DFT results

Within PBEsol, neutral v_S (next to 1 S and 1 V) in monoclinic vanadium tin sulfide (VSnS₄) [P2₁/c, monoclinic] (24-atom supercell, referenced to the pure elements) is found to have an energy of formation of 0.2 eV.

monoclinic Ta-Co compound Ta₅Co [C2/m, monoclinic] was studied in MACE-MPA-0 (machine-learned potential), where its atomic volume equals 17 A^3/atom.